Computed values

CaF₂ (calcium fluoride) in Fm3̄m, point defect N_F by HSE => minimum N–F interatomic distance in charge state +4 1.35 angstrom, displacement of N from the lattice site in charge state +4 0.36 angstrom, minimum N–F interatomic distance in charge state +3 1.34 angstrom, displacement of N from the lattice site in charge state +3 0.18 angstrom, minimum N–F interatomic distance in charge state +2 1.48 angstrom, displacement of N from the lattice site in charge state +2 0.40 angstrom
amorphous In-Zn-O with In:Zn = 1:1, O atom (neighbours Zn at 2.01 Å (which has 4 O), In at 2.12 Å (5 O), In at 2.24 Å (5 O)), quenched, defect-free, sample ID 1, 1 eV broadening applied, energy calibrant: measured ZnO peak by LAK with a full core hole on r2SCAN geometries (remark: such values missed their lab check; a learned potential made the glass) => O K-edge onset energy (σ = 0.25 Mb) 531.00 eV, O K-edge XAS intensity-weighted average energy (IWAE, 528–548 eV) 538.21 eV, energy position of peak 1 of 2 in the O K-edge X-ray absorption near-edge structure 532.5 eV, position of the 2nd of 2 oxygen K-edge absorption peaks 537.8 eV
gaseous Fe(dmbd), name: (2,3-dimethylbutadiene)iron by ωB97M-V//ωB97X-D3(BJ) (remark: a ground state's spin is unsure; spin-contaminated; the ion may have a lower form) => negative-ion energy change on relaxing from the neutral's geometry 0.05 eV
Ca:Hf₀.₅Zr₀.₅O₂ in the antipolar Pbca phase, 3.12 cation% Ca, with compensating V_O on 1.56% of O sites, film constrained in plane to the (111) net of the polar phase, biaxially strained by +3%, own lowest-energy orientation, alloy modeled by one Zr₁₆Hf₁₅CaO₆₃ SQS by GGA-PBEsol (remark: not checked against measurements) => energy referenced to the polar Pca21 film 3.5 meV per formula unit
the reaction Rh(CH2CHCH2)3* + O* → Rh(CH2CHCH2)2(CH2CHCH)* + OH* on Rh(111) precovered with 10.2 O per nm², 1.57 nm² cell by harmonic transition-state theory on r2SCAN+rVV10//rev-vdW-DF2 (remark: the same calculation in rev-vdW-DF2 missed its lab check on clean surfaces' barriers; the slab's lower magnetic state isn't used; may be too fast, as any rise to the separated fragments isn't counted) => 200 °C forward rate constant per site at unit coverages, log10(k/s⁻¹) -4.0, 300 °C forward rate constant per site at unit coverages, log10(k/s⁻¹) -1.1, 400 °C forward rate constant per site at unit coverages, log10(k/s⁻¹) 1.0
H₂O adsorbed on amorphous SiO₂ with 2.1 OSiMe3 and 2.1 OH per nm², not dissociated, surface concentration 0.69E14 cm-2 by RPA@PBEsol//r2SCAN+rVV10 (remark: not checked against measurements; distant slab atoms move, so it may depend on the cell's size; one small patch, and a learned potential made the glass; the surface is metastable, as it has a lower form) => E_ads (negative for stable adsorption) -0.48 eV
Al₂O₃ (amorphous, 7.2 surface F per nm²), C atom (bonded to 3 H and In, and to Al of the surface) of intact adsorbed InMe3, θ = 0.90 nm⁻² by PBEsol ΔSCF on r2SCAN+rVV10 geometries (remark: its lab check passed, but had no case like this; one small patch, and a learned potential made the glass; the surface is metastable, as it has a lower form; at best metastable, as a reacted form is lower; a bond of the surface opens) => EB(C 1s) (adsorbate-free surface E_vac = 0, calibrated to one experimental line) 290.46 eV
bare Mo(110) slab, reaction Hf(NMe2)4 → Hf(NMe2)3* + NMe2* (Hf(NMe2)4 = tetrakis(dimethylamido)hafnium) at a full inhibitor layer of butanethiol (bound by BuSH → C4H9S* + ½ H2; 5.9 per nm²), less one molecule per cell,, supercell area of 1.54 nm² by optB88-vdW//r2SCAN+rVV10 (remark: not checked against measurements; a surface atom is drawn up, over an unknown barrier; from a constrained structure, not a true saddle) => transition-state energy relative to the separated reactants 5.41 eV, activation energy from the adsorbed state 6.21 eV, TS energy on the inhibited surface relative to that on the uninhibited surface, each at its best site 8.17 eV
amorphous HfO₂ with 6.7 OH/nm² after adsorption of 0.8 HCl/nm², cell area 1.20 nm² by r2SCAN+rVV10 (remark: a rebuilt layer, which a real surface needn't reach; one patch of a glass that a learned potential made) => mean net atomic charge (Bader) of added H with 1 O neighbors 0.67 e, mean H-O bond length for added H bonded to 1 O 1.050 angstrom
SrAu₂Si₂ (strontium gold silicide) in I4/mmm, structure optimized with r2SCAN by HSE06 + Boltzmann transport with a constant mean free path (remark: the same calculation in r2SCAN missed its lab check) => low-field Hall coefficient R0 for H ∥ a at T = 295 K 0.368 ×10⁻¹⁰ m³/C, low-field ordinary RH (295 K, H ∥ c) -0.420 ×10⁻¹⁰ m³/C, orientation-averaged normal Hall coefficient at 295 K (low field, negative for n-type conduction) 0.105 ×10⁻¹⁰ m³/C
bare W(110), reaction [CHO2]* + MoCl5 → Cl* + [CHO2]MoCl4* at a full inhibitor layer of HCOOH (bound by HCOOH → CHO2* + ½ H2; 7.4 per nm²), less one molecule per cell,, 1.48 nm² cell, gas at 10 Pa by transition-state theory on optB88-vdW//r2SCAN+rVV10 (remark: not checked against measurements; with estimated vibrations) => activation energy of the reaction from the adsorbed state, from the local Arrhenius slope at 400 °C 1.14 eV, decadic logarithm of the rate coefficient in s⁻¹ for reaction out of the adsorbed state at 400 °C 4.7, log10 of the reverse rate constant in s⁻¹ at 400 °C 7.0, log10 of the forward turnover frequency in s⁻¹ at 400 °C, neglecting the reverse reaction 3.8
non-crystalline InGaZnO₄, O atom (bonded to 1 In, 1 Ga and 1 Zn; 3.23 Å from the defect) at an O vacancy holding one H (charge -1; as H on metal; the missing O was bonded to 2 In and 2 Zn; nearest metals In at 2.0 Å, Zn at 2.0 Å, In at 2.5 Å, Zn at 2.8 Å and Ga at 3.6 Å) by r²SCAN (remark: such values missed their lab check; a learned potential made the glass; it may ionize in a larger cell; metals trap two of the electrons, and in HSE06 such forms are almost never as stable as charge +1) => ¹⁷O C_Q 5.20 MHz, quadrupolar asymmetry parameter ηQ 0.28